First-principles data

Within ωB97X-D3(BJ), gaseous B(SiH3)Cl2 (name: dichloro(silyl)borane) is found to have a r(B-Si) of 2.017 Å, a centre-to-ligand B–Cl distance of 1.746 Å, a Cl–B–Cl angle of 118 degrees, a smallest ∠(Cl–B–Si) of 120 degrees and a max. bond angle Cl-B-Si of 121 degrees.